DFT results

Ag2 Cu3 Pt1 (space group Pmmm, orthorhombic), Zn-on-Ag substitution, 1 out of 12 by HISS => density of states within about 0.4 eV of the Fermi level 0.227 states/eV per atom
Mo5Ir4Rh (space group P4/mmm), W substituting for Mo (site 2 of 3), 4% W by r²SCAN => density of states within about 0.4 eV of the Fermi level 0.559 states/eV per atom
C15 TaV2 (space group Fd-3m), Bi substituting for Ta, 12.5% Bi by LAK => density of states within about 0.4 eV of the Fermi level 1.016 states/eV per atom
Al5 Ni4 Ru1 (space group P4/m, tetragonal), neutral Al vacancy (14-fold site), 30-site supercell by PBEsol => density of states within about 0.4 eV of the Fermi level 0.482 states/eV per atom